Task: estimate the r²SCAN+rVV10 result for a neutral Si atom on Ga's site in GaN(0001)-(2×2)-Ga_ad, clean surface (1.05 nm² surface cell) (remark: this method missed its lab check; the polar slab has an unscreened field).
Answer: segregation energy from the fifth atomic layer to an adatom's place (negative if favourable) 0.64 eV, segregation energy from the fifth atomic layer to the top atomic layer (a site that bears an adatom) (negative if favourable) -0.03 eV, segregation energy from the fifth atomic layer to the top atomic layer (a threefold site) (negative if favourable) 0.14 eV and segregation energy from the fifth to the third atomic layer (negative if favorable) -0.57 eV